Computed values

With r²SCAN+rVV10, we obtain for CuPb₂Se₅U (Cmc2₁) a Bader volume averaged over Pb sites of 25.8 Å^3, a Bader volume averaged over Cu sites of 14.5 Å^3, a Bader volume averaged over U sites of 19.5 Å^3 and a Bader volume averaged over Se sites of 30.0 Å^3.